| Formula | Symmetry | System | Theory | Result |
|---|---|---|---|---|
| HfTiB2 | Pmn21 | - | PBEsol | a-axis length 3.123 angstrom; unit-cell edge length b 6.268 angstrom; c 4.730 angstrom; volumetric mass density 8.896 g cm⁻³; mean nearest-neighbour distance 2.121 angstrom |
| TaO2F | P4/mmm, no. 123 | +1.5% axial strain in the [110] direction | PBEsol | strain averaged over the two transverse directions -0.519 % |
| Mg4GeSnO8 | P2/m, no. 10 | - | r2SCAN | me* 0.34 m_0 |
| MgSnZn2O4 | P-42m, no. 111 | - | PBEsol | calculated minimum direct energy gap 0.913 eV |